[r2SCAN meta-GGA] monoclinic MoNbW4 (space group C2/m, monoclinic): heat of formation = -0.05 eV atom⁻¹
[MACE-MPA-0 (machine-learned potential)] K2AgAuTe2 (space group P-6m2): K0 = 23 GPa
[SevenNet-l3i5+D3(BJ) (machine-learned potential)] rhombohedral AgAu3In4O8 (space group R-3m, rhombohedral): heat of formation = -1.03 eV atom⁻¹
[r2SCAN meta-GGA] trigonal Au2BaLaSn2 (11-20) (space group P-3m1, trigonal), film thickness 7.2 Å: E_vac − EF = 3.65 eV
[DFT (PBEsol)] tetragonal C4MoTi3 (1 0 0) (space group I4/mmm, tetragonal), film thickness 8.6 Å: calculated E_gap = 0.00 eV
[HSEsol] orthorhombic O2V (0 1 0) (space group Cmcm, orthorhombic), film thickness 10.4 Å: magnetic moment per atom = 0.33 μB/atom
[PET-OMat-S (machine-learned potential)] tetragonal NbSiY (1 0 0) (space group I4/mmm, tetragonal), film thickness 3.9 Å: surface energy σ = 1.59 J m⁻²
[r2SCAN meta-GGA] tetragonal CrN5Ti4 (0 0 1) (space group I4/mmm, tetragonal), film thickness 10.4 Å (remark: not the ground state): surface energy σ = 1.65 J m⁻²
[SevenNet-0 (machine-learned potential)] orthorhombic AlCaGa2 (space group Pnma, orthorhombic): cell volume per atom = 21.6 Å³/atom
[r2SCAN meta-GGA] hexagonal As3BaMn3 (space group P63/m, hexagonal) (remark: doubtful: it relaxed to a cell whose proportions differ from the given one's by over 8%): K0 = 42 GPa
[HSE06 hybrid DFT] orthorhombic IrMoSi (space group Pnma, orthorhombic), Mo(Ir)^{0} defect, calculated in a cell of 24 atoms: near-Fermi-level density of states (DOS, window half-width ≈ 0.4 eV) = 0.442 states/eV per atom
[DFT (PBEsol)] orthorhombic Co2MoSi3Ti3 (space group Amm2, orthorhombic): K0 = 198 GPa
[HSE06 hybrid DFT] orthorhombic Pd2PtZr (0 0 1) (space group Cmcm, orthorhombic), film thickness 4.6 Å (remark: doubtful: it includes the strain energy of another functional's geometry): surface energy σ = 1.67 J m⁻²
[DFT (PBEsol)] tetragonal Fe2MnNi3 (1 0 1) (space group P4/mmm, tetragonal), film thickness 9.5 Å: near-Fermi-level density of states (DOS, window half-width ≈ 0.2 eV) = 1.050 states/eV per atom, degree of spin polarisation around EF = -16.81 %, highest spin moment of any atom = 3.234 μB
[DFT (PBEsol)] tetragonal Co4Fe4NiPt (space group P4mm, tetragonal): near-Fermi-level density of states (DOS, window half-width ≈ 0.4 eV) = 0.847 states/eV per atom, degree of spin polarisation around EF = -51.73 %, highest spin moment of any atom = 2.790 μB
[DFT (PBEsol)] triclinic Fe3Ni2Pt2 (space group P-1, triclinic): cell volume per atom = 12.3 Å³/atom
[r2SCAN meta-GGA] trigonal Al4AsPSb2 (space group P3m1, trigonal), Ga(Al) defect (next to 1 As and 3 Sb), 1 out of 36: substitution energy E_sub = 0.14 eV
[r2SCAN meta-GGA] hexagonal Hf4N3Si (space group P63/mmc, hexagonal), C(i)^{0} defect, calculated in a cell of 48 atoms: maximum host-atom displacement Δr_max = 0.073 Å
[r2SCAN meta-GGA] rhombohedral BeS5Zn4 (11-20) (space group R3m, rhombohedral), film thickness 7.4 Å: calculated min. direct gap = 3.294 eV
[r2SCAN meta-GGA] orthorhombic Al3CoCu2Hf2Zr (0 1 0) (space group Amm2, orthorhombic), film thickness 16.7 Å: E_vac − EF = 3.53 eV
[MS-B86bl] tetragonal InSe4Y5 (1 0 0) (space group I4/m, tetragonal), film thickness 9.2 Å (remark: doubtful: it includes the strain energy of another functional's geometry): surface energy σ = 0.72 J m⁻²
[DFT (PBEsol)] tetragonal BMgPdRh2 (space group P4/mmm, tetragonal): near-Fermi-level density of states (DOS, window half-width ≈ 0.4 eV) = 0.766 states/eV per atom
[r2SCAN+SOC] triclinic MoV3W3 (1 0 0) (space group P-1, triclinic), film thickness 9.2 Å (remark: doubtful: it includes the strain energy of another functional's geometry): surface energy σ = 3.61 J m⁻²
[DFT (PBEsol)] rhombohedral HgK4P2 (11-20) (space group R-3m, rhombohedral), film thickness 11.2 Å: ionization potential = 2.73 eV